First-principles data

- Al on Si's site near the interface of Si3N4 on the polar faces of Al0.25Ga0.75N, 0.8 Å into the amorphous Si3N4 from interface 2, the N face, (000-1), of Al0.25Ga0.75N against Si3N4, at a site bonded to 4 N: r²SCAN (remark: one site in one model; shallow levels aren't counted) thermodynamically stable charge state for all Fermi levels in the Al₀.₂₅Ga₀.₇₅N gap -1 e